Simulation summary

## Heusler TaCo2Ga, -1.2% (001) biaxial strain
DFT-r2SCAN results
calculated density: 11.97 g/cm3
mean nearest-neighbour (NN) spacing: 2.551 Å
minimum first-shell coordination distance d_min of Ta: 2.551 Å
maximum distance from Ta to its first-shell neighbors: 2.551 Å
strain along the (001) plane normal: 1.378 %

## KHI2 (space group No. 194)
DFT-r2SCAN results
calculated density: 2.654 g/cm3
mean nearest-neighbour (NN) spacing: 2.321 Å
unit-cell edge length a: 5.451 Å
cell parameter along the c axis: 14.29 Å
average nearest-neighbor distance for iodine atoms: 1.907 Å

## Sc2Au2CdCu (space group No. 139)
DFT-r2SCAN results
calculated density: 10.12 g/cm3
mean nearest-neighbour (NN) spacing: 2.872 Å
unit-cell edge length a: 4.975 Å
cell parameter along the c axis: 17.50 Å
average of the 10 shortest interatomic distances from the Cd site: 2.882 Å

## LT-TiPtGe, +3% (110) biaxial strain
DFT-r2SCAN results
calculated density: 9.642 g/cm3
mean nearest-neighbour (NN) spacing: 2.580 Å
minimum first-shell coordination distance d_min of Pt: 2.579 Å
maximum distance from Pt to its first-shell neighbors: 2.632 Å
strain along the (110) plane normal: -2.585 %

## Ir2SbAsTe2 (space group No. 6)
DFT-PBEsol results
calculated density: 10.72 g/cm3
mean nearest-neighbour (NN) spacing: 2.557 Å
average distance from As to its 4 nearest neighbors: 2.580 Å
average distance from Sb to its 4 nearest neighbors: 2.651 Å

## V5Fe (space group P4/mmm)
DFT-r2SCAN results
calculated density: 6.830 g/cm3
mean nearest-neighbour (NN) spacing: 2.528 Å
unit-cell edge length a: 2.914 Å
cell parameter along the c axis: 8.889 Å
average V-site bond length (first coordination sphere): 2.689 Å

## SnWSe2Te2 (space group No. 156)
r2SCAN+rVV10 results
calculated density: 7.684 g/cm3
mean nearest-neighbour (NN) spacing: 2.736 Å
unit-cell edge length a: 3.536 Å
cell parameter along the c axis: 14.29 Å
average of the 6 shortest interatomic distances from the Sn site: 2.938 Å

## K4NaLi3S2Se2 (space group No. 42)
DFT-r2SCAN results
calculated density: 2.425 g/cm3
mean nearest-neighbour (NN) spacing: 2.820 Å
unit-cell edge length a: 8.976 Å
lattice parameter b: 8.980 Å
cell parameter along the c axis: 14.35 Å
average distance from Li to its 4 nearest neighbors: 2.630 Å

## RuSe2 (space group P42/mnm)
DFT-r2SCAN results
calculated density: 7.062 g/cm3
mean nearest-neighbour (NN) spacing: 2.445 Å
unit-cell edge length a: 5.634 Å
cell parameter along the c axis: 3.838 Å
average of the 3 shortest interatomic distances from the Se site: 2.455 Å
observed: RuSe2 (pyrite, Pa-3): density = 8.25 g/cm³

## ZnGa2Se4 (space group P-42m)
DFT-r2SCAN results
calculated density: 5.147 g/cm3
mean nearest-neighbour (NN) spacing: 2.433 Å
unit-cell edge length a: 5.463 Å
cell parameter along the c axis: 5.629 Å
average of the 4 shortest interatomic distances from the Ga site: 2.429 Å
observed: ZnGa2Se4 (phase not stated): density = 5.13 g/cm³ (pycnometry)

## Cu4Zn2Al (space group No. 139)
DFT-r2SCAN results
calculated density: 7.193 g/cm3
mean nearest-neighbour (NN) spacing: 2.553 Å
unit-cell edge length a: 5.157 Å
cell parameter along the c axis: 7.150 Å
average of the 6 shortest interatomic distances from the Cu site: 2.553 Å

## Sr3Sc4O9 (space group No. 166)
DFT-HSE06 results
calculated density: 4.428 g/cm3
mean nearest-neighbour (NN) spacing: 2.149 Å
unit-cell edge length a: 5.675 Å
cell parameter along the c axis: 23.66 Å
average distance from Sr to its 9 nearest neighbors: 2.831 Å

## P2S3 (space group No. 2)
rVV10 results
calculated density: 2.242 g/cm3
mean nearest-neighbour (NN) spacing: 2.159 Å
unit-cell edge length a: 5.623 Å
lattice parameter b: 8.720 Å
cell parameter along the c axis: 10.22 Å
average of the 3 shortest interatomic distances from the P site: 2.173 Å

## Hf2Si3C5 (space group I-4m2)
DFT-r2SCAN results
calculated density: 6.697 g/cm3
mean nearest-neighbour (NN) spacing: 1.982 Å
unit-cell edge length a: 3.243 Å
cell parameter along the c axis: 23.63 Å
average of the 4 shortest interatomic distances from the Hf site: 2.129 Å

## In2MnMgF6 (space group No. 225)
DFT-r2SCAN results
calculated density: 4.915 g/cm3
mean nearest-neighbour (NN) spacing: 2.210 Å
unit-cell edge length a: 8.298 Å
average of the 6 shortest interatomic distances from the Mg site: 2.013 Å

## CsRbK2Cd4As4 (space group No. 12)
DFT-PBEsol results
calculated density: 4.662 g/cm3
mean nearest-neighbour (NN) spacing: 2.964 Å
unit-cell edge length a: 22.45 Å
lattice parameter b: 4.530 Å
cell parameter along the c axis: 7.809 Å
conventional unit cell angle β: 110.2 deg

## AlAsO4 (space group No. 4)
DFT-HSE06 results
calculated density: 2.692 g/cm3
mean nearest-neighbour (NN) spacing: 1.673 Å
unit-cell edge length a: 5.162 Å
lattice parameter b: 8.707 Å
cell parameter along the c axis: 5.234 Å
conventional unit cell angle β: 119.5 deg
observed: AlAsO4 (trigonal, P3121): density = 3.36 g/cm³ (293 K, X-ray density)

## AgScSe2 (space group No. 122)
DFT-r2SCAN results
calculated density: 4.666 g/cm3
mean nearest-neighbour (NN) spacing: 2.595 Å
unit-cell edge length a: 6.047 Å
cell parameter along the c axis: 12.10 Å
average of the 4 shortest interatomic distances from the Sc site: 2.570 Å
observed: AgScSe2 (orthorhombic, AgErSe2 type, P212121): density = 5.33 g/cm³ (X-ray density)

## Au4Sn2Se3STe2 (space group No. 1)
DFT-PBEsol results
calculated density: 7.993 g/cm3
mean nearest-neighbour (NN) spacing: 2.459 Å
unit-cell edge length a: 6.751 Å
lattice parameter b: 7.121 Å
cell parameter along the c axis: 7.462 Å
average of the 4 shortest interatomic distances from the Au site: 2.740 Å

## NbZrGe2As2 (space group No. 99)
DFT-PBEsol results
calculated density: 7.591 g/cm3
mean nearest-neighbour (NN) spacing: 2.677 Å
unit-cell edge length a: 3.597 Å
cell parameter along the c axis: 8.103 Å
average of the 9 shortest interatomic distances from the Nb site: 2.743 Å

## CsNaCdSe2 (space group No. 119)
DFT-PBEsol results
calculated density: 4.765 g/cm3
mean nearest-neighbour (NN) spacing: 2.964 Å
unit-cell edge length a: 4.521 Å
cell parameter along the c axis: 14.54 Å
average of the 4 shortest interatomic distances from the Se site: 2.754 Å

## LaTeF (space group No. 194)
DFT-r2SCAN results
calculated density: 6.492 g/cm3
mean nearest-neighbour (NN) spacing: 2.782 Å
unit-cell edge length a: 4.311 Å
cell parameter along the c axis: 9.074 Å
average of the 12 shortest interatomic distances from the Te site: 3.368 Å

## ScGaN2 (space group No. 31)
DFT-r2SCAN results
calculated density: 4.609 g/cm3
mean nearest-neighbour (NN) spacing: 1.990 Å
unit-cell edge length a: 3.309 Å
lattice parameter b: 6.707 Å
cell parameter along the c axis: 4.633 Å
average of the 4 shortest interatomic distances from the Ga site: 1.974 Å

## ZrTi2Ga4 (space group No. 139)
DFT-r2SCAN results
calculated density: 6.683 g/cm3
mean nearest-neighbour (NN) spacing: 2.633 Å
unit-cell edge length a: 6.525 Å
cell parameter along the c axis: 5.438 Å
average of the 4 shortest interatomic distances from the Zr site: 2.814 Å